First-principles data

DFT-r2SCAN predicts that an In atom (bonded to 4 O; 2.72 Å from the defect) at interstitial H (charge -1; as a hydroxyl; nearest metals In at 2.6 Å, Zn at 2.7 Å, In at 2.7 Å, Ga at 3.0 Å and Ga at 3.1 Å) in amorphous InGaZnO4 of low density (4.75 g/cm³) (remark: such values missed their lab check, which had only other elements; a learned potential made the glass; metals trap two of the electrons, and in HSE06 such forms are almost never as stable as charge +1; the sign means little, as η is near 1) has a C_Q(¹¹⁵In) of -108 MHz and a quadrupolar asymmetry parameter η_Q of 0.95.